First-principles data

scandium aluminate perovskite(001) surface, 7.4 Å film / DFT-PBEsol / CBM depth below vacuum: 2.81 eV
Bi$_2$Te$_3$ (bismuth telluride) (#166), freestanding sheet, 3 layers / DFT-PBE / CBM depth below vacuum: 4.44 eV [expt.: Bi2Te3 (R-3m): electron affinity 5.2 eV]
WMoC (P3m1) / vdW-DF (remark: doubtful: it includes the strain energy of another functional's geometry) / E$_f$: -0.03 eV atom⁻¹
MgAg (#166), O$_{i}^{×}$, 32-atom cell / DFT (LDA) / DOS within ~0.4 eV of E$_F$: 0.300 states/eV per atom